amorphous InGaZnO4 with a low mass density of 4.75 g cm⁻³, hydroxyl's H at interstitial H (charge +1) by HSE06 on r2SCAN geometries (remark: such values missed their lab check, which had only other elements; a learned potential made the glass; some sites aren't minima in HSE06; some sites include a lasting rearrangement of the glass) -> mean magnitude of the ²H quadrupolar coupling constant C_Q over the 3 sites whose O is bonded to 2 In and 1 Ga 0.238 MHz, mean magnitude of the ²H quadrupolar coupling constant C_Q over the 3 sites whose O is bonded to 2 In and 1 Zn 0.281 MHz, size of the quadrupole coupling C_Q of ²H (mean over the 3 sites where its O is bonded to 3 In) 0.246 MHz, mean magnitude of the ²H quadrupolar coupling constant C_Q over the 3 sites whose O is bonded to 1 In and 1 Ga 0.282 MHz, size of the quadrupole coupling C_Q of ²H (mean over the 3 sites where its O is bonded to 1 In, 1 Ga and 1 Zn) 0.258 MHz, mean magnitude of the ²H quadrupolar coupling constant C_Q over the 7 sites whose O is bonded to 1 In and 2 Zn 0.241 MHz